Computed values

- Zr4IrGa (I422), neutral Ir vacancy, 24-atom cell: r²SCAN DOS near E$_{F}$ (about ±0.4 eV) 0.995 states/eV per atom
- TiMnGaC (P$\bar{6}$m2, #187), neutral carbon vacancy defect, 32-atom cell: r2SCAN+rVV10 DOS near E$_{F}$ (about ±0.4 eV) 0.583 states/eV per atom, spin polarization P close to the Fermi level -1.14 %, M$_{tot}$ per cell 18.65 μB, largest on-site spin moment 2.947 μB
- La$_{4}$AuZn$_{2}$Al (C2/m, #12): PBEsol DOS near E$_{F}$ (about ±0.4 eV) 0.875 states/eV per atom
- WTi$_{2}$S$_{6}$ (P$\bar{3}$1m, #162): PBEsol E$_{form}$ -0.98 eV per atom
- In2GaAl2N5 (I-4m2), neutral N vacancy (next to 2 Al and 2 Ga), 50-atom cell, from the pure elements: PBEsol formation energy E$_{f}$ 3.93 eV
- Sc$_{4}$Sb$_{3}$Se (Pmm2, #25), neutral selenium vacancy defect, 32-atom cell: LDA DOS near E$_{F}$ (about ±0.4 eV) 0.492 states/eV per atom
- TlCdSbBr$_{6}$ (P312, #149), (11$\bar{2}$0) face, 14.3 Å film: HSE06 mean distance to the closest neighbouring atom 2.689 Å, slab thickness d between the centres of the outermost atoms 13.73 Å, minimum interatomic distance 2.544 Å
- theta-manganese mononitride (I4/mmm, #139), vanadium dopant on a manganese site, 1 in 16: HSE06 (remark: doubtful) M$_{tot}$ per cell 2.107 μB
- AgZn$_{2}$BO$_{4}$ (I$\bar{4}$2m, #121), (100) face, 9.5 Å film: LDA calculated energy gap 0.66 eV
- L12 AuCu$_{3}$, magnesium dopant on a copper site, 1 in 24: PBEsol ΔE$_{sub}$ -0.61 eV
- Ba$_{2}$TiRuO$_{6}$ (I4/mmm, #139), lanthanum dopant on a barium site, 1 in 6: BEEF-vdW DOS near E$_{F}$ (about ±0.4 eV) 0.292 states/eV per atom, spin polarization P close to the Fermi level -69.56 %, M$_{tot}$ per cell 5.001 μB, largest on-site spin moment 1.232 μB
- Nb$_{2}$Se$_{3}$ (P3m1, #156), two-dimensional structure, 1 layer: HISS (remark: doubtful) E$_{vac}$ − E$_{F}$ 5.44 eV
- SrRhPdP$_{2}$ (I$\bar{4}$m2, #119): HSE06 DOS near E$_{F}$ (about ±0.2 eV) 0.404 states/eV per atom
- NbW$_{2}$Mo (Fm$\bar{3}$m, #225), tantalum dopant on a niobium site, 25% Ta: HSE06 DOS near E$_{F}$ (about ±0.4 eV) 0.349 states/eV per atom
- Ag2PbBr4 (C2/m): PBEsol unit-cell parameter a 13.40 Å, cell parameter along the b axis 4.482 Å, lattice constant c 7.469 Å, mass per unit volume 5.674 g/cm³, mean distance to the closest neighbouring atom 2.656 Å, β (conventional cell) 104.3 deg
- PtInF6 (C2/m), Zn substituting for In, 1 in 4: rVV10 unit-cell parameter a 5.347 Å, cell parameter along the b axis 8.239 Å, lattice constant c 5.274 Å, average bond length at the dopant site (6 nearest neighbors) 2.078 Å, relative variation of the volume per atom -2.894 %